| formula | symmetry | case | method | result |
|---|---|---|---|---|
| Ta2AlC | P63/mmc | added In atom, having taken the site of one Al, which it pushed off | r²SCAN | magnetic moment of In 0 μB; relaxation volume 17.3 Å³; shortest In-Ta distance 2.88 Å; shortest In-Al distance 3.05 Å |
| B2 Ta1 | P6/mmm | $\mathrm{In_{i}}$ diffusion | r²SCAN | magnetic moment of In (at the transition state) 0 μB; relaxation volume (at the transition state) 35.2 Å³; shortest In-B distance (at the transition state) 2.22 Å; shortest In-Ta distance (at the transition state) 2.58 Å |